compound & symmetry & case & theory & remark & result \\
\hline
In2CS & P3m1 & (11-20) surface, 3.8 Å film & PBEsol & - & ⟨d$_{NN}$⟩ 2.194 Å; height difference between the highest and lowest nuclei in the film 2.180 Å; minimum nearest-neighbour distance 2.101 Å \\
ordered Sn$_{0.75}$Ge$_{0.25}$SSe & P3m1 & two-dimensional (2D) nanosheet, 2-layer-thick film & PBE+D3(BJ) & - & ⟨d$_{NN}$⟩ 2.564 Å; thickness between the outermost atoms 9.013 Å; average interlayer distance d 5.906 Å \\
NiFe$_2$O$_3$ & - & thin film exposing the (001) face, ~13 Å thick, outermost Fe replaced by Cu & PBE & - & ⟨d$_{NN}$⟩ 2.057 Å; thickness between the outermost atoms 11.37 Å; substituent–host nearest-neighbor distance in the film 2.114 Å \\
Rh & - & (1 1 1) slab, 8.9 Å thick film & PBE & - & ⟨d$_{NN}$⟩ 2.679 Å; height difference between the highest and lowest nuclei in the film 6.532 Å; minimum nearest-neighbour distance 2.674 Å \\
ZnPtZr$_4$ & C2/m & (1 0 0) slab, 16.1 Å thick film & LDA & doubtful: the cell's symmetry or starting geometry may have kept it from a lower structure & ⟨d$_{NN}$⟩ 2.811 Å; height difference between the highest and lowest nuclei in the film 14.02 Å; minimum nearest-neighbour distance 2.734 Å \\
NbTiO$_4$ & - & thin film exposing the (010) face, approximately 10 Å in thickness, {110}-oriented in the parent tetragonal frame, selenium in place of the outermost oxygen & LDA & - & ⟨d$_{NN}$⟩ 2.006 Å; thickness between the outermost atoms 11.07 Å; substituent–host nearest-neighbor distance in the film 2.564 Å \\
Ag2NiSn & P4/nmm & (100) surface, 6.3 Å film & r²SCAN & - & ⟨d$_{NN}$⟩ 2.651 Å; height difference between the highest and lowest nuclei in the film 4.513 Å; minimum nearest-neighbour distance 2.518 Å \\
YNd & R-3m & (11-20) slab, 3.6 Å thick film & PBE & not the ground state & ⟨d$_{NN}$⟩ 3.556 Å; height difference between the highest and lowest nuclei in the film 2.043 Å; minimum nearest-neighbour distance 3.488 Å \\